Q: What does r²SCAN give for Fe_Al at the (111) intrinsic stacking fault in AlN (space group F-43m) (in the q = 0 charge state) (remark: not checked against measurements)?
A: The segregation energy (on the site nearest the fault plane, negative if bound) is 0.096 eV, the segregation energy (on the lowest site near the fault, negative if bound) is -0.003 eV and the change in the fault energy per 1% of sites (estimated for a dilute random solution) is 2.9 mJ/m².

Q: What does RPBE//r2SCAN+rVV10 give for the reaction O(g) → O(surface) on 4H-SiC(0001), with one H on each top Si atom, after adsorbing 6.1 O per nm² (cell area 0.98 nm²) (remark: r2SCAN+rVV10 missed its lab check on metals; a rebuilt layer, which a real surface needn't reach; on the hexagonally stacked one of this polytype's two terraces; this coverage is unstable against its neighbours, or a lower structure was missed)?
A: The mean reaction energy (from zero up to this coverage) is -6.19 eV.

Q: What does optB88-vdW//rev-vdW-DF2 give for the reaction TiCl4(g) + SiCl4(g) + 4 H2(g) → TiSi(s) + 8 HCl(g) (remark: this method missed its lab check, putting depositions too far uphill)?
A: The electronic reaction energy is 6.73 eV, the reaction free energy with each gas at 1 bar (200 °C) is 5.27 eV, the reaction free energy with each gas at 1 bar (300 °C) is 4.96 eV and the reaction free energy with each gas at 1 bar (400 °C) is 4.66 eV.

Q: What does r2SCAN+rVV10 give for wz-Al$_{0.75}$Sc$_{0.25}$N with a cation-site B concentration of 8.33% ((0001) film, 0% biaxial strain, one Al$_{32}$Sc$_{12}$B$_{4}$N$_{48}$ SQS, single-domain)?
A: The clamped-ion piezoelectric constant e33 is -0.53 C/m², the internal-strain part of the piezoelectric constant e33 is 2.78 C/m² and the clamped-ion elastic constant C33 is 414 GPa.

Q: What does r2SCAN-D4//ωB97X-D3(BJ) give for the vapor-phase elimination of atomic Cl from VCl$_{4}$ to give VCl$_{3}$ (remark: not checked against measurements)?
A: The bond dissociation energy at 0 K is 3.47 eV.

Q: What does transition-state theory on rev-vdW-DF2//r2SCAN+rVV10 give for the reaction O-[C3H9Si]* + HfCl4 → O-HfCl3* + [C3H9Si]Cl at a full inhibitor layer of (dimethylamino)trimethylsilane (bound by SiMe3(NMe2) + H* → SiC3H9* + C2H7N; 0.7 per nm²) on methylated a-SiO$_{2}$ representing SiOCH, with surface densities of 2.8 nm⁻² for Si-CH$_{3}$ and 1.4 nm⁻² for OH (A = 1.45 nm², P = 10 Pa) (remark: not checked against measurements; one patch of a glass that a learned potential made; the slab may have a lower form; with estimated vibrations)?
A: The log10 of the rate constant of the reaction from the adsorbed state in s⁻¹ (250 °C) is -0.3.

Q: What does r²SCAN give for an O atom (bonded to 1 In and 2 Ga; 2.87 Å from the defect) at interstitial H (charge -1; as a hydroxyl; nearest metals Zn at 2.4 Å, In at 2.7 Å, In at 2.8 Å, Ga at 2.9 Å and In at 3.1 Å) in amorphous indium gallium zinc oxide with an atomic ratio of In:Ga:Zn = 2:2:1 (remark: not checked against measurements; a learned potential made the glass; metals trap two of the electrons, and in HSE06 such forms are almost never as stable as charge +1; without the cell's charged background, about 0.2 eV higher per unit of positive charge; with the core hole its sign may differ)?
A: The initial-state O 1s binding-energy shift (relative to its element's mean in the defect-free film) is -0.49 eV and the initial-state O 1s binding-energy shift (relative to the same atom without the defect) is -0.06 eV.

Q: What does PBE0-D3(BJ) give for gaseous Fe(acnac)2 (acnac: 4-methylamino-3-penten-2-onato)?
A: The Fe-N distance (centre to ligand) is 2.015 Å, the Fe-O distance (centre to ligand) is 1.933 Å, the intrinsic atomic orbital charge on the central Fe is 1.35 e and the Bader charge on the central Fe is 1.44 e.

Q: What does r2SCAN on r2SCAN+rVV10 geometries give for a surface F atom (bonded to Hf; 0.5 Å below the adsorbate-free surface's top heavy atom) beside intact adsorbed EtSH on HfO$_{2}$(-111) (monoclinic, fluorinated, F coverage 18.3 nm⁻²) (coverage 0.76 × 10¹⁴ cm⁻²) (remark: the surface is metastable, as it has a lower form; a bond of the surface opens)?
A: The Bader charge of F (ground state) is -0.68 e and the Bader charge of F (with the core hole, counting its charge) is 0.04 e.

Q: What does PBE0-D3(BJ)//ωB97X-D3(BJ) give for the gas-phase reaction Al(CH3CH(CH3)O)(CH3)2 + Si(OH)3(Si(OH)3) → Al(Si(OH)3)(CH3)2 + Si(OH)3(OCH(CH3)2) (second reactant: a molecular model of an oxygen vacancy, which is an Si-Si bond; surface modeled: silica) (remark: not checked against measurements; another of the model's groups binds in the highest saddle, which may lie too low)?
A: The transition-state enthalpy at 298 K (relative to the separated reactants, singlet path, step 2 of 2) is -27.6 kJ/mol.

Task: estimate the r2SCAN+rVV10//rev-vdW-DF2 result for atomic I adsorbed on Si-terminated C54-TiSi2(111) (remark: the same calculation in rev-vdW-DF2 missed its lab check).
Answer: adsorption energy (negative if bound) -2.45 eV and formation energy (against HI(g) and H2(g)) -1.36 eV

Task: estimate the harmonic transition-state theory on RPBE//rev-vdW-DF2 result for the reaction CF3C(O)2CHC(CF3)O* → hfac* + O* on Ir(111) (hfac: hexafluoroacetylacetonate).
Answer: log10 of the forward rate constant in s⁻¹ (200 °C) 2.7, log10 of the forward rate constant in s⁻¹ (300 °C) 4.5, log10 of the forward rate constant in s⁻¹ (400 °C) 5.8 and log10 of the backward rate constant in s⁻¹ (300 °C, per site at unit coverages) 6.0

Q: What does ωB97X-D3(BJ) give for the transition structure for MoO(OH)I$_{3}$ formation by gas-phase addition of HI to MoO$_{2}$I$_{2}$ (reaction path with 2S+1 = 1)?
A: The H-I distance (breaking bond) is 1.89 Å, the H-I Mayer bond order (breaking bond) is 0.52, the Mo-I distance (forming bond) is 3.21 Å, the Mo-I Mayer bond order (forming bond) is 0.48, the H-O distance (forming bond) is 1.22 Å and the H-O Mayer bond order (forming bond) is 0.41.

Q: What does B2GP-PLYP-D3(BJ)//ωB97X-D3(BJ) give for gaseous TeOCl2 (name: dichlorooxotellurium) (remark: not checked against measurements)?
A: The vertical ionization energy is 10.81 eV, the adiabatic ionization energy is 10.41 eV, the vertical electron affinity is 0.89 eV and the anion vertical detachment energy is 3.90 eV.

Q: What does LAK on r2SCAN geometries give for an O atom (bonded to 3 In and 1 Ga at 1.88 to 2.33 Å) in amorphous indium gallium zinc oxide with an atomic ratio of In:Ga:Zn = 3:1:1 (quenched, defect-free, sample ID 1) (remark: such values missed their lab check; a learned potential made the glass)?
A: The quadrupole coupling C_Q of ¹⁷O is 3.18 MHz.

Q: What does rev-vdW-DF2 on r2SCAN+rVV10 geometries give for single W atom on suspended single-layer GaSe with one V_Se in the top face (remark: not checked against measurements; assumes that the spin changes freely; leaving the opening costs more)?
A: The barrier to pass through the sheet from its deepest site is 5.03 eV.

Q: What does optB88-vdW//rev-vdW-DF2 give for CHC adsorbed on Co/Si-terminated CoSi(100) precovered with 16.2 Si per nm² (1.17 nm² cell) (remark: the same calculation in rev-vdW-DF2 missed its lab check on clean surfaces; the surface itself rearranges; the layer rearranges into a lower form than its reference; the layer is metastable)?
A: The formation energy (against CH4(g) and H2(g)) is 2.13 eV and the change in adsorption energy from the clean surface (positive if weaker) is -1.09 eV.

Task: estimate the harmonic transition-state theory on optB88-vdW//rev-vdW-DF2 result for Mo(NH$_{3}$)F* → Mo(NH$_{3}$)* + F* on the Mo/N-terminated β-Mo$_{2}$N(001) surface (remark: the same calculation in rev-vdW-DF2 missed its lab check on barriers; a lower minimum than the products' lies just after the saddle).
Answer: log10 of the backward rate constant in s⁻¹ (300 °C, per site at unit coverages) 9.0

Q: What does r2SCAN+rVV10 give for a zero-bias junction of w-ZnO(0001) with Si-terminated NiSi$_{2}$(111) on both sides (8 cation layers thick, fluorite-structure NiSi$_{2}$ strained to match the film, single domain with abrupt interfaces) (remark: not checked against measurements)?
A: The lower principal strain of the electrode to fit the film (positive if tensile) is -1.9 % and the higher principal strain of the electrode to fit the film (positive if tensile) is -1.9 %.

Task: estimate the ωB97M-V//ωB97X-D3(BJ) result for the gas-phase dissociation SiH(NEt2)2⁻ → SiH(NEt2) + NEt2⁻ (remark: not checked against measurements).
Answer: dissociation energy at 0 K 2.57 eV

Task: estimate the ωB97X-D3(BJ) result for TaF$_{5}$ + Zn(C$_{2}$H$_{5}$)$_{2}$ → Ta(C$_{2}$H$_{5}$)F$_{4}$ + Zn(C$_{2}$H$_{5}$)F (gas-phase ligand exchange).
Answer: Ta-C distance (new bond in the first product) 2.12 Å, Ta-C Mayer bond order (new bond in the first product) 1.08, Hirshfeld charge on the Ta in the first product 0.92 e, Zn-F distance (new bond in the second product) 1.76 Å, Zn-F Mayer bond order (new bond in the second product) 0.79 and Hirshfeld charge on the Zn in the second product 0.56 e

Task: estimate the HSE06 result for interstitial Pt in Si2ON2 (space group Cmc21).
Answer: distance from the Pt atom to its nearest neighbour, N (charge +2) 2.07 Å, distance from the Pt atom to its nearest neighbour, N (charge +1) 2.25 Å, distance from the Pt atom to its nearest neighbour, N (charge 0) 2.08 Å, distance from the Pt atom to its nearest neighbour, Si (charge -2) 2.39 Å and distance from the Pt atom to its nearest neighbour, Si (charge -4) 2.41 Å

Task: estimate the detailed balance with unit sticking on rev-vdW-DF2 result for atomic I adsorbate on the NiSi$_{2}$(111) surface with Si termination (remark: this method missed its lab check on binding energies).
Answer: log10 of the desorption rate constant in s⁻¹ (200 °C) -12.4, log10 of the desorption rate constant in s⁻¹ (300 °C) -7.8 and log10 of the desorption rate constant in s⁻¹ (400 °C) -4.6

Q: What does HSE06 on r2SCAN geometries give for a Zn atom (bonded to 4 O; 3.66 Å from the defect) at interstitial H (charge -1; as H on metal; nearest metals Zn at 1.6 Å, Zn at 1.7 Å, In at 3.2 Å, In at 3.2 Å and Ga at 3.3 Å) in amorphous InGaZnO$_{4}$ (a-InGaZnO$_{4}$) (remark: such values missed their lab check; a learned potential made the glass; usually not the lowest form at this charge)?
A: The quadrupole coupling C_Q of ⁶⁷Zn is 38.5 MHz.

Q: What does ωB97M-V/C-PCM//B3LYP-D4 give for the aqueous-phase reaction between HCl and Si(OH)$_{2}$(OSiH$_{3}$)$_{2}$ forming SiH$_{3}$(OH) and SiCl(OH)$_{2}$(OSiH$_{3}$) (1 mol dm⁻³ in pure water, undissociated forms, no explicit solvent) (remark: checked against only a few measurements)?
A: The Gibbs energy of reaction at 25 °C is 24.0 kJ/mol.

Q: What does GGA-PBEsol give for randomly distributed substitutional Si on Pd sites in PdSi (space group Pnma) (defect-to-lattice-site ratio 6.2:100, corresponding to 12% of the palladium positions) (remark: a cell changed shape, which a film might not allow)?
A: The root-mean-square displacement of the atoms from their lattice sites is 0.15 Å and the largest principal strain against the perfect crystal at equal volume (in any cell, uncertain by up to 2 points) is 3.7 %.

Task: estimate the DD-PBE0 on r2SCAN+rVV10 geometries result for rutile TiO$_{2}$ (pseudomorphic (111) layer, equibiaxial strain 0%, crystal symmetry P42/mnm) (remark: not checked against measurements).
Answer: computed band gap 3.00 eV

Q: What does optB88-vdW//rev-vdW-DF2 give for the reaction Mo(C6H6)* → Mo(cyclo[CCHCHCHCHCH])* + H* on Si-terminated tetragonal MoSi2(112) precovered with 9.7 Si per nm² (A = 1.24 nm²) (remark: the same calculation in rev-vdW-DF2 missed its lab check on clean surfaces' barriers; the layer has a lower arrangement that the search missed; the barrier may be far too high, as the path may not begin at the reactant's lowest pose; the surface itself rearranges; counts from the reactant's rearranged layer; the top may be too high, as its layer is in a higher form than the reactant's; the barrier may be too low, as DFT didn't follow the whole path; it binds differently on the clean surface)?
A: The energy of the transition state less that on the clean surface, both relative to the gas is 0.64 eV.

Q: What does r2SCAN+rVV10 give for P42/nmc ZrO$_{2}$ containing 6.25 cation% Al, compensating O vacancies on 1.56% and further uncompensated O vacancies on 3.12% of the O sites (unstressed, disorder represented by a single Zr$_{30}$Al$_{2}$O$_{61}$ quasirandom cell)?
A: The density is 5.918 g/cm³ and the effective polar phonon frequency is 234 cm-1.

Task: estimate the ωB97X-D3(BJ) result for the transition structure for W(SiH$_{3}$O)(OH)Cl$_{2}$ formation by gas-phase addition of SiH$_{4}$ to WO$_{2}$Cl$_{2}$ (reaction path with 2S+1 = 1).
Answer: H-Si distance (breaking bond) 1.84 Å, H-Si Mayer bond order (breaking bond) 0.42, H-O distance (forming bond) 1.20 Å, H-O Mayer bond order (forming bond) 0.51, Si-O distance (forming bond) 1.94 Å and Si-O Mayer bond order (forming bond) 0.64

Q: What does ωB97M-V without VV10//ωB97X-D3(BJ) give for gaseous ScH (name: scandium monohydride) (remark: a ground state's spin is unsure; spin-contaminated)?
A: The dipole moment is 2.32 D.

Q: What does r2SCAN+rVV10 give for NH$_{3}$/freestanding 1L-MoS$_{2}$ with V_S in the top S plane at a concentration of 1 per 16 sites of that plane (molecularly adsorbed at 0.72 per nm²)?
A: The net Bader charge on the adsorbate is 0.09 e and the vacuum level shift on adsorption is -0.40 eV.